Simulation summary

formula	theory	remark	highest occupied state energy referenced to the bulk valence-band maximum [eV]	lowest empty level relative to the bulk CBM [eV]
Σ75 (7-51)[11-2] symmetric tilt grain boundary in diamond-cubic Ge	r²SCAN	from thin grains and few k-points, so it can be tenths of an eV off	-0.11	-0.12
Σ17(223)[1-10] STGB in rocksalt MgO	PBEsol	from thin grains and few k-points, so it can be tenths of an eV off; the two grains' band edges are offset, which narrows the gap	0.37	-0.84
the Σ3 (55-1)/(117)[1-10] asymmetric tilt grain boundary in diamond-cubic Si	r²SCAN	from thin grains and few k-points, so it can be tenths of an eV off; may depend on the cell's size	0.21	-0.24
the (311) twin boundary in rutile SnO2	r²SCAN	from thin grains and few k-points, so it can be tenths of an eV off	0.24	-0.03
(012) TB in monoclinic ZrO2	r²SCAN	from thin grains and few k-points, so it can be tenths of an eV off; the two grains' band edges are offset, which narrows the gap; a lower structure may exist; may depend on the cell's size	-0.10	-0.01
Σ5 (210)[001] symmetric tilt grain boundary in diamond-cubic C	PBEsol	from thin grains and few k-points, so it can be tenths of an eV off	-0.15	-0.55
the Σ17 (410)[001] symmetric tilt grain boundary in rutile TiO2	r²SCAN	from thin grains and few k-points, so it can be tenths of an eV off; the two grains' band edges are offset, which narrows the gap; may depend on the cell's size	-0.15	0.08
Σ3 (10-10) twin boundary in corundum Al2O3	r²SCAN	from thin grains and few k-points, so it can be tenths of an eV off	0.55	-0.01